Simulation summary

| Compound | Case | Theory | Remark | O 1s XPS binding energy shift (initial-state approximation) referenced to the mean of all O sites in the defect-free film [eV] | Initial-state ΔBE(O 1s) vs. the same atom without the defect [eV] |
|---|---|---|---|---|---|
| a-InGaO (In:Ga = 1:5) | O atom (bonded to 3 Ga; 3.48 Å from the defect) at an O vacancy holding one H (charge +1; as H on metal; the missing O was bonded to 3 Ga; nearest metals Ga at 1.8 Å, Ga at 2.2 Å, Ga at 2.3 Å, Ga at 2.8 Å and Ga at 3.4 Å) | r²SCAN | not checked against measurements; a learned potential made the glass; without the cell's charged background, about 0.2 eV higher per unit of positive charge; with the core hole its sign may differ | 0.07 | -0.02 |